Simulation summary

| crystal | space group | method | enthalpy of mixing ΔH_mix from the Cc end members InGaAlAs₃ and InGaAlSb₃ [meV atom⁻¹] |
|---|---|---|---|
| In₂Ga₂Al₂SbAs₅ | #1 | DFT-LDA | 6.381 |